First-principles data

compound, symmetry, system, method, remark, result
hydrogenated a-SiCN containing 21 atom % H (Si46N32C26H28 supercell), -, "one NH3 molecule, one simulation cell's bottleneck, Si9C3N6 ring, centered 1.9 Å from the closest atom of the pristine glass, closest contact H···H = 1.66 Å", PBE0-D3(BJ) on r2SCAN+rVV10 geometries, "not checked against measurements; the glass is a bond-switching model; for the intact gas, which may also react with the glass", "barrier to permeation (highest point of the easiest path through the glass, relative to the free gas) 1.07 eV; barrier to diffusion (highest point of the easiest path through the glass, relative to the lowest site) 1.78 eV"
the aqueous cleavage of the Ge-Ge bond of GeH(GeH3)F-GeH3 (a cluster model of germanium) by HF2⁻, -, "3 further explicit waters, etchant at 1 mol/L, associative path", LC-ωPBE-D3(BJ)/SMD//B3LYP-D4, this method missed its lab check; the change with temperature is unreliable; ωB97M-V's barriers for Ge and SiGe are far above those from measured etch rates, "log10 of the Eyring rate per bond in s⁻¹ (80 °C, 1 mol/L of etchant) -11.5"
SiGe (F-43m) with B replacing 3.7% of the Ge atoms (8.7×10²⁰ cm⁻³), -, "ordered alloy, neutral dopants in a periodic supercell, undoped r2SCAN lattice parameters, without SOC", HSE06 on r2SCAN geometries, this method missed its lab check, optical effective mass of the holes 0.328 m_e; unscreened plasma energy 1.91 eV
α-quartz silicon(IV) oxide, -, "Ge–C defect pair (GeSi–CO), charge state 0, total spin 1, approximate point group C1", DD-PBE0 on HSE06 geometries, -, net spin on all the C atoms 1.75 electrons; net spin on all the Ge atoms 0.03 electrons; net spin on all the O atoms 0.17 electrons; net spin on all the Si atoms 0.04 electrons
gas-phase dissociative electron attachment e⁻ + GaCl3(py) → GaCl2(py)⁻ (as loosely held pieces) + Cl, -, py: pyridine, PBE0-D3(BJ)//ωB97X-D3(BJ), not checked against measurements, thermochemical threshold energy at 0 K 2.12 eV
nitrogen–selenium neutral-atom pair in isolation, -, "lowest potential curve found, separated-atom asymptote set to zero", scalar-relativistic Hartree-Fock, not checked against measurements, interaction energy (0.4 Å apart) 959.2 eV; interaction energy (0.45 Å apart) 686.8 eV; interaction energy (0.5 Å apart) 504.1 eV; interaction energy (0.6 Å apart) 290.3 eV; interaction energy (0.7 Å apart) 177.8 eV; interaction energy (0.8 Å apart) 110.8 eV
single Co atom on freestanding monolayer 1H-MoTe2 with a V_Mo defect, -, -, rev-vdW-DF2 on r2SCAN+rVV10 geometries, the same calculation in r2SCAN+rVV10 missed its lab check, "binding energy (at its deepest site, against the free atom, positive if bound) 7.15 eV; energy relative to an adatom on the pristine sheet (at its deepest site) -4.79 eV"
amorphous InGaZnO4 (cooled at 270 K/ps), -, "O atom (bonded to 1 In and 2 Ga at 1.81 to 2.27 Å), defect-free, quenched sample 3", r2SCAN with semicore states, such values missed their lab check; a learned potential made the glass, quadrupole coupling C_Q of ¹⁷O 4.66 MHz
"hydroxylated β-Ga2O3(010) (terminal OH: 5.8 nm⁻², bridging OH: 5.8 nm⁻²) after 8.7 OH → Br substitutions per nm²", -, "reaction OH(surface) + HBr(g) → Br(surface) + H2O(g), periodic surface cell, 1.37 nm² in area", RPBE//r2SCAN+rVV10, "not checked against measurements; a rebuilt layer, which a real surface needn't reach", mean reaction energy (from zero up to this coverage) -0.24 eV; mean reaction energy (from 5.8 per nm² up to this coverage) -0.04 eV
amorphous In-Ga-Zn oxide (In:Ga:Zn = 2:1:1), -, "In atom (with a share of the trapped electrons; neighbours O at 2.10, 2.17, 2.24 and 2.35 Å; nearest metal In at 2.91 Å; 3.29 Å from the defect) at interstitial H (charge -1; as a hydroxyl; nearest metals Zn at 2.4 Å, Ga at 2.9 Å, In at 2.9 Å, In at 2.9 Å and In at 3.0 Å)", r2SCAN, "such values missed their lab check, which had only other elements; a learned potential made the glass; it may ionize in a larger cell; metals trap two of the electrons, and in HSE06 such forms are almost never as stable as charge +1", quadrupole coupling C_Q of ¹¹⁵In -114 MHz; field-gradient asymmetry η 0.64
"OH-covered monoclinic HfO2(-111) (2.3 terminal OH nm⁻², 2.3 bridging OH nm⁻², 2.3 H2O nm⁻²)", -, "band of the O-H stretch of hydrogen-bonded OH2 bonded to Hf (3 modes per cell), computational cell 1.3 nm² in area", PBEsol, "not checked against measurements; rough, from few k-points", "infrared intensity (per cell, summed over both in-plane directions) 7200 km/mol"
"aqueous cleavage of the Al-O bond of [C2H8AlO8]⁺ (SMILES O=C1[O][Al+:1](<-[OH2])(<-[OH2])(<-[OH2])(<-[OH2:2])[O]C1=O, between its mapped atoms) by water", -, "H₂O/H₂O exchange in pure water, 3 explicit waters in addition to the reactants", PBE0-D3(BJ)/SMD//B3LYP-D4, this method missed its lab check; the change with temperature is unreliable; ωB97M-V's barriers on metals are below measured ones, "log10 of the Eyring rate per bond in s⁻¹ (80 °C, in pure water) 8.2; log10 of the Eyring rate per bond in s⁻¹ (160 °C, in pure water) 9.1"
RuAl (ruthenium monoaluminide), Pm-3m, "free-standing 1.84 nm diameter [100] nanowire, 60 atoms per unit cell, composition Al30Ru30", r2SCAN, "this method missed its lab check on elements' work functions; magnetic here, unlike the bulk, perhaps spuriously", work function 4.35 eV
gas-phase ion-pair formation e⁻ + SiH3(StBu) → SiH2(StBu)⁺ + H⁻ + e⁻, -, -, CCSD(T)//ωB97X-D3(BJ), not checked against measurements, thermochemical threshold energy at 0 K 9.74 eV
W2C, P-31m, interstitial Ti, PBEsol on r2SCAN geometries, not checked against measurements, solution energy (against bulk Ti) 4.10 eV
an intermediate of the gas-phase ligand exchange IrCp(CO)2 + AlCl3 → IrCl(CO)2 + AlCpCl2, -, "singlet, with both the old and the new bonds", ωB97X-D3(BJ), -, Ir-C distance (bond that the reaction breaks) 2.38 Å; Ir-C Mayer bond order (bond that the reaction breaks) 0.72; Al-Cl distance (bond that the reaction breaks) 2.23 Å; Al-Cl Mayer bond order (bond that the reaction breaks) 0.77; Ir-Cl distance (bond that the reaction forms) 2.41 Å; Ir-Cl Mayer bond order (bond that the reaction forms) 0.43